Computed values

| Compound | Symmetry | Theory | Width of hyperbolic range [eV] | Mean interband ε2 from 800 to 2500 nm |
|---|---|---|---|---|
| orthorhombic Sc11Rh4Al9 | Cmmm | DFT-r2SCAN | 0.00 | 38 |
| hexagonal Zr4C2SbSe | P-6m2 | DFT-r2SCAN | 0.00 | 33 |
| ScNi5P2 | Immm | DFT-r2SCAN | 0.00 | 37 |
| orthorhombic LaInGaSn | Pmmm | DFT-r2SCAN | 0.00 | 47 |
| tetragonal ZrAu | P4/mmm | DFT-r2SCAN | 0.00 | 29 |
| monoclinic Ta4RhPt3 | C2/m | DFT-r2SCAN | 0.00 | 21 |
| tetragonal TiNi15Ge4 | P4/mmm | DFT-r2SCAN | 0.00 | 59 |
| orthorhombic Ba3Au4Ga4 | Immm | DFT-r2SCAN | 0.00 | 39 |